Simulation summary

hexagonal WC (P6̄m2), WC prototype, under negative hydrostatic pressure
functional: r2SCAN meta-GGA
remark: past the first instability in r2SCAN
shortest interatomic distance d(W–C) at the highest stress for pairs that were neighbours before straining: 2.54 Å
longest W-C distance at maximum stress among pairs that are neighbours in the undeformed lattice: 2.54 Å